Ga3Zr in #139, substitutional Al impurity at the Ga site (AlGa) (site 2 of 2), x_Al = 3.7% by DFT (r2SCAN) -> density of states within about 0.4 eV of the Fermi energy 0.272 states/eV per atom